Calculated properties

Task: estimate the DFT-r2SCAN result for Fe$_4$Pd$_2$Pt$_3$ (C2/m, #12).
Answer: DOS within ~0.2 eV of E$_F$ 0.646 states/eV per atom, degree of spin polarisation around E$_F$ -63.45 % and largest local magnetic moment (spin contribution) 3.338 μB

Q: What does DFT-PBEsol give for AlNNiO (P4/nmm, #129)?
A: The DOS within ~0.2 eV of E$_F$ is 0.507 states/eV per atom.

Task: estimate the DFT-HSE06 result for Mo$_2$O$_3$ (R-3c, #167).
Answer: DOS within ~0.2 eV of E$_F$ 0.110 states/eV per atom

Task: estimate the DFT (LDA) result for a (100) film of SrCo2Ga2 (about 10 Å thick, with Sn for the outermost Ga).
Answer: DOS within ~0.2 eV of E$_F$ 0.797 states/eV per atom, degree of spin polarisation around E$_F$ -27.66 % and largest local magnetic moment (spin contribution) 0.898 μB